Computed values

* Cs3BO3 (cesium orthoborate) (P63/m, no. 176): DD-r2SCANH calculated bandgap 4.08 eV